DFT results

DFT-HSE06 predicts that an O vacancy with 2 N in place of 2 O beside it near the interface of amorphous SiO2 on amorphous InGaZnO4 (model 2) (2.3 Å into the amorphous InGaZnO4 from interface 1) (remark: one site in one model; the glass itself may hold the carrier; involves a charge at which two N have bonded as N2 or its anion; the defect moves or rebonds away from this site; includes a wider rearrangement of the stack; an unsure charge correction; its depth differs with its charge; this method missed its lab check) has a (+5/0) charge transition level above the VBM of amorphous InGaZnO4 of 2.48 eV.